Simulation summary

Task: estimate the r2SCAN result for BaLaAu₁₀ (Pmmm).
Answer: resistivity times mean free path along worst axis 23.4 ×10⁻¹⁶ Ω m²

Q: What does r2SCAN give for Ni₃RhZn (P2₁/m)?
A: The resistivity times mean free path along worst axis is 12.2 ×10⁻¹⁶ Ω m² and the spin polarisation of current is 53 %.

Task: estimate the r2SCAN result for ZnGa8Al2 (C2/m).
Answer: resistivity times mean free path along worst axis 11.1 ×10⁻¹⁶ Ω m²

Task: estimate the r²SCAN+rVV10 result for Sm₃TiSb₅ (P6₃/mcm).
Answer: resistivity times mean free path along worst axis 51.7 ×10⁻¹⁶ Ω m²

Q: What does r2SCAN give for SrMg4Zn (Pmma)?
A: The resistivity times mean free path along worst axis is 30.2 ×10⁻¹⁶ Ω m².

Task: estimate the r2SCAN result for YPt₂Ga₃ (C2/m).
Answer: resistivity times mean free path along worst axis 39.2 ×10⁻¹⁶ Ω m²

Task: estimate the r2SCAN result for Mg₆Zn₅Ga (Cmmm).
Answer: resistivity times mean free path along worst axis 9.87 ×10⁻¹⁶ Ω m²

Q: What does r2SCAN give for La₂Pd₅P₂ (P4/mmm)?
A: The resistivity times mean free path along worst axis is 43.1 ×10⁻¹⁶ Ω m².